DFT results

BaTiO3 (perovskite, 8 f.u. cell, 2 Nd in place of Ba, 2 Al in place of Ti) (one special quasirandom structure, stress-free, monoclinic Cm) was studied in r2SCAN+rVV10 (remark: not checked against measurements), where its effective number of neighbours coordinating barium equals 11.9, its maximum atomic displacement of Ba relative to its ideal position equals 0.05 Å, its average Ti bond length equals 1.960 Å, its minimum Ti bond distance d_min equals 1.874 Å, its effective number of neighbours coordinating titanium equals 5.8 and its maximum atomic displacement of Ti relative to its ideal position equals 0.13 Å.